formula & system & theory & remark & filled KS defect level vs. CBM, q = -1 [eV] \\
\hline
V_O+H complex in a-InGaO with In:Ga = 2:1 & mean over sites & HSE06 (relaxed in HSE06) & a learned potential made the glass; not checked against measurements; leaves out levels buried in the valence band, so may be too shallow; some of its traps are shallow in r2SCAN, and may ionise in a larger cell & -0.81 \\